Simulation summary

Crystal & Space group & Functional & Lightness in the CIE L*a*b* color space & CIELAB a* & Color parameter b* & CIELAB chroma C* \\
\hline
NbNi5 & No. 216 & r2SCAN & 82 & 0.00 & -2 & 2 \\
Zr2Rh5Pt & No. 55 & r2SCAN & 75 & 2 & -8 & 8 \\
Sr3Ni4Sn4 & No. 217 & r2SCAN & 76 & 1 & 4 & 4 \\
Ca4Au2Ge & No. 166 & r2SCAN & 85 & -6 & 7 & 9 \\
Ag2ZnBi & No. 123 & r2SCAN & 88 & -1 & -3 & 3 \\
Au3Sb2Te2 & No. 2 & r2SCAN+rVV10 & 77 & -1 & 1 & 2 \\
Sc6PdZn5 & No. 65 & r2SCAN & 73 & 1 & 3 & 3 \\
ZrNb & No. 59 & r2SCAN & 80 & 2 & 2 & 3 \\
SrRh2Zn3 & P6/mmm & r2SCAN & 73 & 5 & -1 & 5 \\
In3S4 & No. 227 & r2SCAN & 46 & -6 & -12 & 13 \\
CuAu2Zn8 & No. 12 & r2SCAN & 86 & 6 & 3 & 7 \\
Y3PdAg2In3 & No. 189 & r2SCAN & 76 & -3 & 5 & 6 \\
La2Ni4ZnSn3 & P-4m2 & r2SCAN & 73 & 5 & 4 & 6 \\
Ca5Mg3 & No. 65 & r2SCAN & 85 & 3 & 9 & 10 \\
Sr4Mg6F19 & No. 197 & r2SCAN & 5 & 6 & -4 & 7 \\
MgAuO2 & Cmmm & r2SCAN & 55 & 0.00 & -3 & 3 \\
La2BiO2 & No. 139 & r2SCAN & 45 & 27 & -11 & 29 \\
SrLa3Pd8 & R3m & r2SCAN & 76 & 3 & 0.00 & 3 \\
La6RuRhIr2 & R3 & r2SCAN & 75 & 1 & -3 & 3 \\
Ca2MgGa7 & No. 115 & r2SCAN & 83 & -2 & 1 & 2 \\
EuAmZrTiO6 & No. 216 & r2SCAN+U & 47 & -5 & -6 & 8 \\
SrZnAl3 & No. 107 & r2SCAN & 80 & 3 & -2 & 4 \\
Ba2Au4ZnGe3 & No. 115 & r2SCAN & 79 & -5 & 4 & 6 \\
NbNi9Ge2 & No. 123 & r2SCAN & 82 & 1 & 4 & 4 \\